Calculated properties

1. titanium aluminum carbide Ti2AlC (space group P63/mmc), argon trapped by the carbon vacancy, Ar coordinated by 6 Ti: r²SCAN shortest Ar-Ti interatomic distance 2.34 angstrom, Ar offset from the closest perfect-lattice C position (a vacancy) 0.00 angstrom
2. Ti2N (dititanium nitride) (space group P42/mnm), argon trapped by the nitrogen vacancy, Ar coordinated by 6 Ti: r²SCAN shortest Ar-Ti interatomic distance 2.24 angstrom, Ar offset from the closest perfect-lattice N position (a vacancy) 0.00 angstrom